| Crystal | Symmetry | Functional | Remark | Mixing enthalpy with respect to Fmm2 Cu2CdSiS2Te2 and Fmm2 Ag2CdSiS2Te2 [meV/atom] |
|---|---|---|---|---|
| CuAgCdSiS2Te2 | C2 | LDA | doubtful: it includes the strain energy of another functional's geometry | -2.394 |